SrCdO2 (space group R-3m), temperature: 600, bands: hse06, carriers: holes, doping: 21 by strained cells' stresses (r²SCAN) → longitudinal elastic modulus (AMSET input) 173 GPa
HfGeS4 (space group C2/m) by DFT (r2SCAN) → rigidity modulus 13 GPa, modulus of elasticity 32 GPa
SrZnOS (space group P63mc) by DFT (r2SCAN) → enthalpy of formation -2.05 eV/atom
chalcopyrite AlCuS2 (110) (space group I-42d) by DFT (r2SCAN) → ionization potential (IP) 5.65 eV